Calculated properties

Compound; Space group; System; Functional; Remark; Electron affinity [eV]
monoclinic Ba₂GeO₂S₂ (010); P2₁/m; 12.2 Å thick film; r²SCAN+D3(BJ); -; 2.37
tetragonal Cd₂SnGeAs₄ (100); I4̄2m; 5.9 Å thick film; r²SCAN+D3(BJ)-ATM; -; 4.73
rhombohedral BiAs₃ (0001); R3̄m; 3.7 Å thick film; v2-sregTM; -; 4.34
Sb₆S₄Se₂Te₃; -; two-dimensional (2D) nanosheet; HISS; doubtful; 4.22
Ga₂PAs; -; slab model of the (010) surface, ~14 Å thick ({11-20} of the parent hexagonal lattice), outermost As replaced by Sb; r2SCAN; -; 4.17
orthorhombic Mo₂STe₃; Pmn2₁; two-dimensional (2D) nanosheet, 1-layer; rev-vdW-DF2; doubtful; 3.83
CdCo2F6; P-31m; (10-10) surface, 9.0 Å film; r2SCAN; -; 4.11
InGaSeTe; -; lead-on-indium substitution in a sheet, sublattice concentration 1/9; HSE06; doubtful; 4.34
HfSeHBr; -; two-dimensional (2D) nanosheet; HISS; doubtful; 3.65
monoclinic IrPS₃Se; C2/m; two-dimensional (2D) nanosheet, 1-layer; HSE06+D3; -; 3.83
tetragonal Ba₂UCuO₆ (100); I4/m; 8.5 Å thick film; r2SCAN; -; 4.00
monoclinic Pb₃SSeTe (100); C2/m; 13.0 Å thick film; r2SCAN; -; 3.64